DFT results

crystal; space group; method; width of hyperbolic range [eV]; mean interband ε2 from 800 to 2500 nm
Sc3Ti2NbN6; C2/m; r2SCAN meta-GGA; 0.06; 16